* Pbam PbZrO3(100) on Pm-3m SrTiO3(100): r²SCAN+rVV10 with HSE06 band edges valence-band offset (film minus the substrate) 1.14 eV, conduction-band offset (film minus the substrate) 1.34 eV
* LiAlSi(100) on top of BaSnO3(100), lattice match 2: r²SCAN+rVV10 with HSE06 band edges valence-band offset (film minus the substrate) 3.15 eV, conduction-band offset (film minus the substrate) 1.03 eV
* hexagonal La(0001) on SiO2(001) [P41212], lattice match 3: r²SCAN+rVV10 smallest cross-interface atomic separation 2.30 angstrom
* GaAs0.8125P0.125Sb0.0625/AlxGa1−xAs (x = 0.9375) interface on a (001) GaAs substrate: HSE06 with spin–orbit coupling conduction-band offset (second layer minus the first layer) 0.112 eV, valence-band offset (first layer minus the second layer) 0.602 eV, calculated bandgap of the first layer 1.25 eV, calculated bandgap of the second layer 1.97 eV
* Lu3Pd2In3 (P-62m): r2SCAN atomic volume 22.1 A^3/atom
* Rb2HgO2(001) on top of Ge(100): r²SCAN+rVV10 with HSE06 band edges valence-band offset (film minus the substrate) -0.534 eV, conduction-band offset (film minus the substrate) 2.19 eV
* NiGa on an InAlAs2(001) substrate: r2SCAN interfacial energy γ 0.996 J m⁻²
* Er(0001) on SrCuAs(10-10): r²SCAN+rVV10 (remark: this method failed a lab check: work of separation) work of separation W_sep 1.77 J m⁻²
* Fm-3m Pt(111) on Fd-3m LuRh2(111): r²SCAN+rVV10 work of separation W_sep 5.56 J m⁻², smallest cross-interface atomic separation 2.61 angstrom, Φ(film) − Φ(substrate) 1.88 eV
* AgGaTe2 (I-42d): r²SCANh calculated bandgap energy 1.29 eV; vs measured: band gap 1.32 eV (chalcopyrite, 300 K)
* YSe(100) on Au(100), lattice match 2: r²SCAN+rVV10 work of separation W_sep 1.95 J m⁻², smallest cross-interface atomic separation 2.78 angstrom, Φ(film) − Φ(substrate) -2.51 eV
* P2/c MgWO4(110) on R-3m BaTiF6(01-12): r²SCAN+rVV10 with HSE06 band edges valence-band offset (film minus the substrate) 2.90 eV, conduction-band offset (film minus the substrate) 1.08 eV
* Pm-3m CoGa(111) on P2/c GdTaO4(010): r²SCAN+rVV10 smallest cross-interface atomic separation 1.89 angstrom, interface dipole 0.513 eV
* amorphous HfO2/HfSc interface: r2SCAN (remark: a learned potential made the glass; this method failed a lab check: effective work function on HfO₂) Φm,eff 3.38 eV
* Pt(111) on Ta(110): r²SCAN+rVV10 work of separation W_sep 5.97 J m⁻², smallest cross-interface atomic separation 2.53 angstrom, Φ(film) − Φ(substrate) 0.733 eV
* Ta2C(01-11)/ZnSe(110) Schottky contact: r²SCAN+rVV10 with HSE06 band edges (remark: this method failed a lab check: a barrier's change between two metals on one substrate) n-type Schottky barrier height 0.108 eV, p-type Schottky barrier height 2.23 eV
* InGaP2(100) [zincblende (110)] on HfS2(0001): r²SCAN+rVV10 work of separation W_sep 0.245 J m⁻², smallest cross-interface atomic separation 3.16 angstrom, interface dipole -0.249 eV
* KErTe2(10-14) on top of hexagonal BN(0001): r²SCAN+rVV10 with HSE06 band edges (remark: 4f levels left out) valence-band offset (film minus the substrate) 2.37 eV, conduction-band offset (film minus the substrate) -1.50 eV
* Cmcm Hf3AlN(001) on F-43m CdSe(110): r²SCAN+rVV10 smallest cross-interface atomic separation 2.64 angstrom, interface dipole -0.926 eV
* V6Si5(010) on RhF3(10-14): r²SCAN+rVV10 (remark: this method failed a lab check: work of separation) work of separation W_sep 4.01 J m⁻²
* InxGa1−xAs (x = 0.125)/Al0.75Ga0.25As0.625Sb0.375 interface on a (001) GaAs substrate: HSE06 with spin–orbit coupling conduction-band offset (second layer minus the first layer) 0.328 eV, valence-band offset (first layer minus the second layer) -0.200 eV, calculated bandgap of the first layer 1.09 eV, calculated bandgap of the second layer 1.22 eV
* Rb2S3(010) on Ba2ZnSb2(011): r²SCAN+rVV10 work of separation W_sep 0.776 J m⁻², smallest cross-interface atomic separation 2.41 angstrom, interface dipole -0.400 eV
* Fm-3m Ar(100) on Fd-3m Ge(100): r²SCAN+rVV10 with HSE06 band edges valence-band offset (film minus the substrate) -6.56 eV, conduction-band offset (film minus the substrate) 3.18 eV
* P63/mmc Ti3Al(10-10) on F-43m AlSb(110): r²SCAN+rVV10 with HSE06 band edges (remark: this method failed a lab check: a barrier's change between two metals on one substrate) n-type Schottky barrier height 0.796 eV, p-type Schottky barrier height 0.758 eV
* 1L-WS2/1L-MoxW1−xSe2 (x = 0.25): HSE06 with r²SCAN's spin-orbit shift calculated bandgap of the bottom layer 1.74 eV, calculated bandgap of the top layer 2.04 eV
* amorphous ZrO2/PtSc interface: r²SCAN with HSE06 band edges (remark: a learned potential made the glass; doubtful) p-type Schottky barrier height 4.23 eV
* Zn on Si(111): r2SCAN interfacial energy γ 0.753 J m⁻²
* 1L-BiOCl on a Nb(100) electrode: r²SCAN+rVV10 (remark: the sheet didn't stay whole) ideal work of separation (unrelaxed) 1.10 J m⁻², interlayer distance 2.23 angstrom, contact work function 3.85 eV, vacuum level shift on adding the 2D layer 0.287 eV
* C2/m TaAs2(20-1) on P-6m2 InSe(0001), fit 2: r²SCAN+rVV10 smallest cross-interface atomic separation 3.19 angstrom, interface dipole 0.186 eV
* CdTe(100) on BaSnO3(100): r²SCAN+rVV10 work of separation W_sep 0.860 J m⁻², smallest cross-interface atomic separation 2.23 angstrom, interface dipole 0.650 eV
* Pnma Cr3C(010) on Fm-3m Be2C(111): r²SCAN+rVV10 (remark: this method failed a lab check: work of separation) work of separation W_sep 3.34 J m⁻²
* RbO(011) on monoclinic Al2O3(100): r²SCAN+rVV10 work of separation W_sep 0.244 J m⁻², smallest cross-interface atomic separation 2.98 angstrom, interface dipole -0.663 eV